Calculated properties

bare Pt(111), one impact of a neutral 6.8 eV Xe atom, incident at 45° from the normal, on a line that passes 1.84 Å from Pt at the top and 1.91 Å from Pt at the top, slab at 0 K, depths below the host's highest atom, negative above it by r2SCAN molecular dynamics (remark: one trajectory, not a mean) → depth of the projectile (at 113 fs) -1.96 Å, depth of the projectile (at 134.2 fs) -1.84 Å, depth of the projectile (at 189.1 fs) -2.17 Å, depth of the projectile (at 242.4 fs) -2.90 Å, depth of the projectile (at 295.2 fs) -3.67 Å, depth of the projectile (at 348.2 fs) -4.44 Å
graphite(0001) slab, one impact of a neutral 36 eV Ar atom, incident along the normal, on a line that passes 0.08 Å from C at the top and 1.36 Å from C at the top, slab at 0 K, depths below the host's highest atom, negative above it by r2SCAN molecular dynamics (remark: one trajectory, not a mean) → depth of the projectile (at 1 fs) -3.42 Å, depth of the projectile (at 5.9 fs) -2.77 Å, depth of the projectile (at 10.9 fs) -2.12 Å, depth of the projectile (at 16.2 fs) -1.48 Å, depth of the projectile (at 21.7 fs) -0.99 Å, depth of the projectile (at 24.6 fs) -0.82 Å